Q: What does HISS give for a C vacancy with added 4 H near the interface of nitrided SiO2 on the polar faces of 4H-SiC (interface 1 of nitrided SiO2 on Si-face 4H-SiC (0001), 3.8 Å into the 4H-SiC) (remark: one site in one model; shallow levels aren't counted)?
A: The stable charge state q at E_F = E_V (4H-SiC) is 2 e and the thermodynamically stable charge state with the Fermi level at the 4H-SiC CBM is 0.00 e.